indium gallium oxide (amorphous, 1 In per 5 Ga), Ga atom (with a share of the trapped electrons; neighbours O at 1.89, 1.91 and 2.03 Å; nearest metal Ga at 2.44 Å; 2.77 Å from the defect) at interstitial H (charge -1; as a hydroxyl; nearest metals Ga at 2.2 Å, In at 2.6 Å, Ga at 2.8 Å, Ga at 2.8 Å and Ga at 3.1 Å) / r2SCAN meta-GGA (remark: not checked against measurements; a learned potential made the glass; metals trap two of the electrons, and in HSE06 such forms are almost never as stable as charge +1; includes a lasting rearrangement of the glass; without the cell's charged background, about 0.2 eV higher per unit of positive charge; with the core hole its sign may differ) / Ga 1s XPS binding energy shift (initial-state approximation) referenced to the mean of all Ga sites in the defect-free film -0.02 eV / initial-state ΔBE(Ga 1s) vs. the same atom without the defect -0.17 eV